DFT results

r2SCAN predicts that Sn4In2CuPd (space group #10) has a density of states within about 0.4 eV of the Fermi level of 0.437 states/eV per atom.

r2SCAN+rVV10 gives a neutral germanium-on-boron antisite defect in Cr5B2Ge (space group #140) (periodic cell with 32 atoms) a density of states within about 0.4 eV of the Fermi level of 0.907 states/eV per atom.

PBEsol predicts that a neutral Sb-on-Sr antisite in Sr4Sb3 (space group I-43d) (28-atom cell) has a density of states within about 0.4 eV of the Fermi level of 0.589 states/eV per atom.

PBEsol predicts that fluorine replacing oxygen in double perovskite IrLaBa2O6 (space group #148) (1 out of 18) has a density of states within about 0.4 eV of the Fermi level of 0.423 states/eV per atom, a spin polarisation near the Fermi level of -48.29 %, a net spin moment of the cell of 4.997 μB and a largest spin moment on one atom of 0.876 μB.

HISS predicts that a neutral vacancy on the tin sublattice in SnZn2Zr5 (space group #69) (periodic cell with 32 atoms) has a density of states within about 0.4 eV of the Fermi level of 0.934 states/eV per atom.

HSE06 predicts that a neutral vacancy on the magnesium sublattice in Rh2MgSi (space group #225) (periodic cell with 32 atoms) has a density of states within about 0.4 eV of the Fermi level of 0.147 states/eV per atom.

AM05 gives SnZn3Y4 (space group #166) a density of states within about 0.4 eV of the Fermi level of 0.699 states/eV per atom.

HISS gives Ti3In (space group Pm-3m) a density of states within about 0.4 eV of the Fermi level of 0.806 states/eV per atom.

HSE06 predicts that sulfur replacing phosphorus in Y8GeP3Se4 (space group #166) (1 out of 6) has a density of states within about 0.4 eV of the Fermi level of 0.279 states/eV per atom.

r2SCAN+rVV10 predicts that gallium replacing cobalt (site 2 of 2) in Al6Ni3Co2Rh (space group #38) (1 out of 4) has a density of states within about 0.4 eV of the Fermi level of 0.363 states/eV per atom, a spin polarisation near the Fermi level of -9.09 %, a net spin moment of the cell of 3.158 μB and a largest spin moment on one atom of 1.099 μB.

SG4 gives gold replacing magnesium in Sn2Mg (space group #189) (1 out of 12) a density of states within about 0.4 eV of the Fermi level of 0.484 states/eV per atom.

HSE06 predicts that PdPtMg2 (space group #65) has a density of states within about 0.4 eV of the Fermi level of 0.193 states/eV per atom, a shear modulus (Hill average) of 54.82 GPa, a Young's modulus (Hill average) of 142.1 GPa and a Poisson's ratio (Hill average) of 0.296.

vdW-DF3-opt2 gives Ir3FeLa2P4 (space group #115) a density of states within about 0.4 eV of the Fermi level of 0.548 states/eV per atom.

r2SCAN+D3(BJ)-ATM gives a neutral vacancy on the nitrogen sublattice (next to 3 Ti, 2 V and 1 Zr) in VTi4ZrN6 (space group #1) (periodic cell with 36 atoms) a density of states within about 0.4 eV of the Fermi level of 0.438 states/eV per atom.

LDA predicts that a neutral vacancy on the aluminum sublattice (next to 6 Al and 8 Co) in Al5Co4Ir (space group #65) (periodic cell with 40 atoms) has a density of states within about 0.4 eV of the Fermi level of 0.391 states/eV per atom.

HSE06 predicts that Sr2Pt3AgAl4 (space group P-4m2) has a density of states within about 0.4 eV of the Fermi level of 0.435 states/eV per atom.